{"formula": "Ga and La co-doped wurtzite AlN (12.5% and 12.5% of cation sites, respectively)", "case": "zero stress, single Al36Ga6La6N48 SQS, monodomain state", "xc": "LDA", "remark": "not checked against measurements", "piezoelectric constant e33 [C/m²]": 1.64, "piezoelectric constant e31 [C/m²]": -0.57, "piezoelectric constant e15 [C/m²]": -0.61, "piezoelectric constant e31,f of a clamped film [C/m²]": -1.18}
{"formula": "Si2N2O", "sg": "Cmc2_1, no. 36", "case": "pair made of the H interstitial and a P substitutional on Si (H_i–P_Si), q = -2", "xc": "r²SCAN", "Bader charge of N (one atom 1.7 Å from the defect's centre, the lower in value of 2 sorts there) [e]": -2.19, "Bader charge of N (one atom 1.7 Å from the defect's centre, the higher in value of 2 sorts there) [e]": -2.10, "Bader charge of N (one atom 1.8 Å from the defect's centre) [e]": -2.21, "Bader charge of O (one atom 2.1 Å from the defect's centre) [e]": -1.53, "Bader charge of Si (one atom 2.7 Å from the defect's centre) [e]": 3.13, "Bader charge of Si (mean over 3 atoms 2.9 Å from the defect's centre) [e]": 3.11}
{"formula": "an isolated pair of neutral Ni and Pb atoms", "case": "lowest electronic state found, classical scattering by the repulsive part of the potential, Ni striking Pb at rest, by laboratory energy", "xc": "scalar-relativistic r2SCAN", "remark": "not checked against measurements", "nuclear stopping cross section (at 128 eV) [eV Å²]": 207, "nuclear stopping cross section (at 385 eV) [eV Å²]": 401, "nuclear stopping cross section (at 1283 eV) [eV Å²]": 750, "nuclear stopping cross section (at 3850 eV) [eV Å²]": 1250}
{"formula": "electron-attachment-induced cleavage of vapor-phase CoCl(CO)2 into neutral Co(CO)2 and the atomic chlorine anion", "xc": "ωB97M-V//ωB97X-D3(BJ)", "remark": "not checked against measurements; the double hybrid and the other functionals disagree", "thermochemical threshold energy at 0 K [eV]": 0.37}